Computed values

Al3As2P in Cmc21 by r2SCAN+D3(BJ)-ATM => cell volume per atom 22 Å3/atom
WMoS4, In(Mo) in a sheet, under +1% of biaxial strain in its plane, 25% In by rSCAN => calculated maximum bandgap in the neighbourhood of the Fermi energy 0.669 eV, calculated E_gap (HOMO-LUMO) 0.170 eV
GeSiC2(11-20) slab in R3m, 9.5 Å film by PET-MAD-S 1.6 (machine-learned potential) => surface energy 2.0 J m⁻²
SiGe in Cm, neutral H(i), 32-atom cell, Ge-rich by DFT (LDA) (remark: doubtful: it includes the strain energy of another functional's geometry) => formation energy 1.3 eV
Cu2GaAl2 in P3m1 by DFT-PBEsol => cell volume per atom 15 Å3/atom
Cd4HgSSe4 in Cm by DFT-PBEsol => cell volume per atom 28 Å3/atom
PtNiGe2(010) slab in P21/m, 3.6 Å film by DFT (LDA) => workfunction 5.1 eV
Ge2N2O(010) slab in Cmc21, 8.8 Å film by HSE06@PBE => CBM depth below vacuum 4.6 eV